orthorhombic C$_{3}$MnSc$_{3}$ (Cmcm) (partner: Cu(111), face: (0 0 1)) was studied in a learned potential, on a structure that it relaxed and DFT didn't, where its W$_{ad}$ on Cu(111) (MLIP energies and geometry, not DFT-relaxed) equals 2.44 J/m2, its wetting ratio with Cu(111) from a machine-learned potential (structure relaxed with that potential, not with DFT) equals 0.683 and its MLIP interfacial energy with Cu(111) (MLIP-relaxed geometry, no DFT relaxation) equals 1.02 J/m2.

Within a learned potential, on a structure that it relaxed and DFT didn't, monoclinic Mo$_{3}$Si$_{4}$Y$_{2}$ (P2$_{1}$/c) (partner: Cu(111), face: (1 0 0)) is found to have a W$_{ad}$ on Cu(111) (MLIP energies and geometry, not DFT-relaxed) of 2.81 J/m2, a wetting ratio with Cu(111) from a machine-learned potential (structure relaxed with that potential, not with DFT) of 0.79 and a MLIP interfacial energy with Cu(111) (MLIP-relaxed geometry, no DFT relaxation) of 0.90 J/m2.